Simulation summary

Formula & Space group & Functional & Calculated band gap [eV] \\
\hline
SiSn & P$\bar{6}$m2 & LDA & 0.23 \\